DFT results

compound & case & functional & remark & charge state stable throughout the band gap of amorphous InGa$_{3}$Zn$_{2}$O$_{8}$ [e] \\
\hline
interstitial H near the a-HfO$_{2}$/a-InGa$_{3}$Zn$_{2}$O$_{8}$ interface & on the a-InGa$_{3}$Zn$_{2}$O$_{8}$ side, 1.4 Å from interface 1, bonds: 1 O at charge +1, 1 In and 1 Zn at charge -1 & DFT (r2SCAN) & one site in one model; shallow levels aren't counted & 1 \\
interstitial H near the a-Al$_{2}$O$_{3}$/a-InGa$_{3}$Zn$_{2}$O$_{8}$ interface & d = 1.4 Å from interface 2 into a-InGa$_{3}$Zn$_{2}$O$_{8}$, bonding: 1 O (q = +1), 2 Ga (q = -1) & DFT (r2SCAN) & one site in one model; shallow levels aren't counted & 1 \\